berlinite (AlPO4) (P3121) | r2SCAN meta-GGA (remark: signs depend on the cell's orientation) | ionic contribution to the Pockels coefficient r11 -0.03 pm/V | ionic contribution to the Pockels coefficient r41 -0.03 pm/V
Ba₃In₂P₄ (C2/c) | r²SCAN+SOC | Seebeck coefficient α at 900 K without doping 52 μV K⁻¹
KCdCl₃ (Pnma) | r²SCAN+rVV10 | first moment of the normalized potassium partial phonon density of states 108 1/cm | first moment of the normalized cadmium partial phonon density of states 101 1/cm | first moment of the normalized chlorine partial phonon density of states 158 1/cm
Ge₂P₂S₆ (Pc), conduction-band electrons | HSE06+SOC | S (300 K, doping 1e+18 cm⁻³) -527 μV K⁻¹ | S (300 K, doping 1e+19 cm⁻³) -331 μV K⁻¹ | S (300 K, doping 1e+20 cm⁻³) -151 μV K⁻¹ | S (300 K, doping 1e+21 cm⁻³) -32 μV K⁻¹
MgAs2 (I4122) | r2SCAN meta-GGA | elastic modulus c11 52.2 GPa | elastic modulus c12 38.7 GPa | elastic modulus c13 29.2 GPa | elastic modulus c33 89.3 GPa | elastic modulus c44 26.9 GPa | elastic modulus c66 33.8 GPa
SrBr₂·H₂O (Pnma), conduction-band electrons | HSE06+SOC | max. power factor/τ (T = 300 K) 2.3 ×10¹⁰ W/(m K² s) | max. power factor/τ (T = 600 K) 6.4 ×10¹⁰ W/(m K² s) | max. power factor/τ (T = 900 K) 13 ×10¹⁰ W/(m K² s)
Sr₂CuO₄ (I4/mmm) | r2SCAN meta-GGA | ωp (E ∥ a) 4.1 eV | plasma energy along the c axis 0.61 eV
alpha-Cu₂V₂O₇ | r2SCAN meta-GGA | vib. free energy (50 K) 71 meV atom⁻¹ | vib. free energy (100 K) 69 meV atom⁻¹ | vib. free energy (200 K) 58 meV atom⁻¹ | vib. free energy (298 K) 39 meV atom⁻¹ | vib. free energy (600 K) -51 meV atom⁻¹ | vib. free energy (1000 K) -226 meV atom⁻¹